Calculated properties

Formula	Case	Theory	Remark	Isotropic ³³S hyperfine constant [MHz]	Anisotropic ³³S hyperfine parameter b (A∥ = a + 2b) [MHz]
monoclinic HfO$_{2}$	sulfur atom occupying an oxygen lattice site paired with a zirconium atom occupying a hafnium lattice site, charge -1, spin 1/2, on the O site with 3 Hf at a mean 2.08 Å, about C1 symmetry, nucleus: S with 3 Hf at 2.37 to 3.06 Å, 1 Zr at 2.40 Å and 2 O at 2.68 to 2.70 Å, part of the defect, 2.4 Å from the atom with the most spin	DD-PBE0 on HSE06 geometries	the isotropic part lacks core polarization	-5.10	0.34